First-principles data

[r2SCAN ΔSCF on r2SCAN+rVV10 geometries] clean Mo(110), F atom (bonded to Mo; one of 2 alike) of intact adsorbed MoF6, adsorbed at an areal density of 0.89/nm² (remark: its lab check passed, but had no case like this; at best metastable, as a reacted form is lower; a charge-transfer final state, so the main line may lie higher): F 1s core-level binding energy relative to EF (calibrated against one experimental peak) = 683.88 eV
[r2SCAN] non-crystalline InGaZnO₄, O atom (bonded to 2 Ga and 1 Zn; 3.49 Å from the defect) at an O vacancy holding one H (charge +1; as H on metal; the missing O was bonded to 1 In and 3 Zn; nearest metals Zn at 1.8 Å, Zn at 2.0 Å, In at 2.2 Å, Zn at 2.6 Å and Ga at 3.3 Å) (remark: not checked against measurements; a learned potential made the glass; without the cell's charged background, about 0.2 eV higher per unit of positive charge; with the core hole its sign may differ): initial-state oxygen 1s core-electron binding energy minus its mean value in the film without defects = 0.13 eV, O 1s binding energy shift in the initial-state approximation, relative to the same atom without the defect = 0.05 eV
[transition-state theory on rev-vdW-DF2//r2SCAN+rVV10] Si(001)-(2×1):Cl with a single C atom directly beneath the reaction site, reaction H2(g) + Cl* → H* + HCl(g) (exchange with a surface group; the two bonds swap partners) at a surface Si atom, cell cross-section 2.36 nm² parallel to the surface (remark: not checked against measurements): log10(rate/s⁻¹) per free site from the gas at 1 Torr, 400 °C = -10.0, log10(rate/s⁻¹) per free site from the gas at 1 Torr, 600 °C = -6.8, log10(rate/s⁻¹) per free site from the gas at 1 Torr, 800 °C = -4.7, log10(rate/s⁻¹) per free site from the gas at 1 Torr, 1000 °C = -3.3
[scalar-relativistic r2SCAN] Y + Os system (two neutral atoms in free space), lowest state identified, spin-unrestricted SCF: difference between the numbers of majority- and minority-spin electrons at 0.9 Å = 1, difference between the numbers of majority- and minority-spin electrons at 1 Å = 1, difference between the numbers of majority- and minority-spin electrons at 1.1 Å = 1, difference between the numbers of majority- and minority-spin electrons at 1.2 Å = 1, difference between the numbers of majority- and minority-spin electrons at 1.3 Å = 1, difference between the numbers of majority- and minority-spin electrons at 1.4 Å = 1
[RPBE//r2SCAN+rVV10] initially bare RuAl(110), after adsorbing 16.0 Cl per nm², 1.00 nm² cell (remark: a rebuilt layer, which a real surface needn't reach; r2SCAN+rVV10 missed its lab check on level shifts; r2SCAN+rVV10's magnetism here may be an artefact): φ = 7.14 eV, ΔΦ relative to the unmodified surface = 2.56 eV
[transition-state theory on HSE06-D3(BJ)//r2SCAN+rVV10 with a ωB97M-V cluster correction] hydroxylated (101) face of α-cristobalite (SiO₂) bearing 4.9 Q³ silanols per nm², etch step (*O)3Ge(OH) + HF(g) → (*O)3GeF + H2O(g) (HF replacing OH; Ge in place of the reacting Si atom), computational cell spanning 1.63 nm² in the surface plane (remark: r2SCAN+rVV10 missed its lab check on barriers): log10(r/s⁻¹) for barrier crossing per vacant site from the gas at 1 Torr and 25 °C = -4.0, log10(r/s⁻¹) for barrier crossing per vacant site from the gas at 1 Torr and 250 °C = -1.4, log10(r/s⁻¹) for barrier crossing per vacant site from the gas at 1 Torr and 600 °C = 0.1, log10 k (k in s⁻¹, reaction from the adsorbed state, 25 °C) = -3.0, log10 k (k in s⁻¹, reaction from the adsorbed state, 250 °C) = 3.6, log10 k (k in s⁻¹, reaction from the adsorbed state, 600 °C) = 7.1
[PBE0-D3(BJ)//ωB97X-D3(BJ)] gas-phase dissociative ionization e⁻ + Ta(NEtMe)3 → Ta(NEtMe)2 + NEtMe⁺ (rearranged) + 2 e⁻ (remark: not checked against measurements): thermochemical threshold at 0 K = 8.81 eV
[PBEsol on r2SCAN geometries] substitutional V on the Ti site in amorphous Ti₄₂C₁₇N₄₁, averaged over sites (remark: not checked against measurements; a learned potential made the glass): substitution energy relative to bulk V and bulk Ti = 1.07 eV